First-principles data

| formula | space group | functional | cell volume per atom [Å^3/atom] |
|---|---|---|---|
| RaNbO3 | P6_3/mmc | r2SCAN | 14.7 |